| crystal | symmetry | theory | average volume per atom [Å3/atom] |
|---|---|---|---|
| Tl2MgSnS4 | I-42m | r2SCAN+rVV10 | 25 |